DFT-r2SCAN predicts that TlSc$_2$F$_7$ (Cmmm) has an electron effective mass m$_n$* (density of states) of 3.5 m_0, a conduction band effective density of states N$_c$ at 300 K of 1.6e+20 per cm³, an energy separation between the two lowest conduction bands of 0.17 eV, a hole effective mass of 4.8 m_0, a DOS effective mass m*$_{DOS}$ (holes) of 4.6 m_0 and an effective valence band density of states (300 K) of 2.5e+20 per cm³.
DFT-r2SCAN predicts that Na$_3$AcO$_3$ (Pm$\bar{3}$m) has an average electron effective mass of 0.41 m_0.
r2SCAN+U predicts that SrMn(PO$_4$)$_2$ (C2/m) has a ⟨q$_{Bader}$⟩(Sr) of 1.73 e, a ⟨q$_{Bader}$⟩(Mn) of 2.14 e, a ⟨q$_{Bader}$⟩(P) of 3.88 e and a ⟨q$_{Bader}$⟩(O) of -1.45 e.
r2SCAN+rVV10 predicts that Tl$_3$OsCl$_7$ (Cm) has a net magnetic moment μ of 0.00 μB/atom.
DFT-r2SCAN predicts that CaAl4S7 (Pmn21) has an energy above the convex hull of 53 meV atom⁻¹, an energy of cohesion of 4.52 eV/atom and a ρ$_{calc}$ of 2.15 g/cc.
DFT-r2SCAN gives Fe$_2$Ir (Cmcm) a saturation magnetisation μ_0M_s of 2.09 T and a spin polarization P at the Fermi energy of -31 %.
DFT-r2SCAN gives Sr2Ni3PtSn4 (P-4m2) a reflectivity (450 nm) of 43 %, a reflectivity (550 nm) of 51 %, a reflectivity (633 nm) of 58 % and a reflectivity (650 nm) of 59 %.
r2SCAN+U+rVV10 predicts that C4H8O8V (Aea2) has a minimum H–O interatomic distance of 0.99 angstrom, a minimum H–C interatomic distance of 1.09 angstrom, a minimum C–O interatomic distance of 1.25 angstrom and a minimum V–O interatomic distance of 1.59 angstrom.